Calculated properties

Within DFT-HSE06, BaGd₂O₄ (Pnma) is found to have a calculated band-gap energy of 4.68 eV. Within DFT-r2SCAN, Pd₅Pb₂ (P4/mmm) is found to have a formation enthalpy of -0.26 eV per atom. CdZnSe2 (R3m) was studied in r²SCAN+rVV10, where its shear modulus μ equals 20 GPa and its Young's modulus E equals 54 GPa. Sc16SnGe15O56 (R-3m) was studied in DFT-r2SCAN, where its volume equals 10.2 Å³ per atom. Within DFT-r2SCAN, Sr₃In₂O₆ (Pmc2₁) is found to have a volume of 14.9 Å³ per atom. Within DFT-r2SCAN, a La₅B₄N₉(010) slab (Pbcm) is found to have a VBM depth below vacuum of 3.18 eV. a TiV₅C₄(100) slab (C2/m) was studied in DFT-PBEsol, where its surface formation energy equals 2.54 J/m^2. Within DFT-r2SCAN, a Ba₄Pd₃(211) slab (I-43d) is found to have a surface formation energy of 0.49 J/m^2. AgTa₃O₈ (Ibam) was studied in DD-r²SCANH with spin-orbit coupling, where its calculated band-gap energy equals 4.08 eV. InGa₃Nb₁₂O₃₆ (Cm) was studied in r²SCANh, where its calculated Eg (with SOC) equals 3.90 eV, its ρ equals 5.29 g/cm3 and its signed distance to the hull of all other phases (positive above) equals 88 meV atom⁻¹. In₆ReO₁₂ (R-3) was studied in DFT-r2SCAN, where its net magnetic moment μ equals 0.00 μB per atom. CaCu₂O₄ (I4₁/a) was studied in DFT-r2SCAN, where its volume equals 10.9 Å³ per atom. Within r²SCAN+U, Co₈AlB₁₅O₃₂ (P1) is found to have a volume of 8.1 Å³ per atom. Within r²SCANh, WCd₇Zn₈Sn₁₆Sb₃₂ (P-4) is found to have a formation enthalpy of -0.06 eV per atom. Within DFT-HSE06, SrGd₂O₄ (Pnma) is found to have a calculated direct gap Eg^dir of 5.07 eV and a calculated Eg (with SOC) of 5.04 eV. The point defect Siᵢ in LuTa₃O₉ (P2₁/m) was studied in the study of a defect (r²SCAN, against HSE06's band edges), where its defect formation energy for a midgap Fermi level, minimized over the allowed atomic chemical potentials equals -3.39 eV and its energy to form the interstitial from its elemental reservoir at a mid-gap Fermi level equals -4.24 eV. Cr4Al (I4/m) was studied in DFT-r2SCAN, where its bulk elastic modulus equals 114 GPa. a NiGe(BO₃)₂(10-14) slab (R-3) was studied in HSE06, as a correction to r²SCAN+U, where its electron affinity χ calculated with HSE06 equals 3.37 eV and its E_vac − E_VBM (HSE06) equals 9.09 eV. NdMnO4 (I41/amd) was studied in DFT-r2SCAN, where its ρ equals 5.11 g/cm3 and its signed distance to the hull of all other phases (positive above) equals -32 meV atom⁻¹. Within DFT-r2SCAN, LiScNiSn (F-43m) is found to have a volume of 15.5 Å³ per atom. YF3 (P-3c1) was studied in the study of doping limits (r²SCAN, against HSE06's band edges), where its VBM-referenced Fermi energy at the hole-doping limit equals 1.03 eV and its n-type dopability limit below the conduction-band minimum (CBM) equals 1.32 eV. Within DFT-r2SCAN, Nb₃Ir₅ (Cmmm) (remark: the magnetic order is undecided) is found to have a net magnetic moment μ of 0.00 μB per atom. Within DFT-r2SCAN, TbFeSi₂ (Cmcm) is found to have an average formation energy E_f for a vacancy set of 1.08 eV. Within r²SCAN+rVV10, BiIn₂AsS₆ (Cm) is found to have a volume of 23.1 Å³ per atom.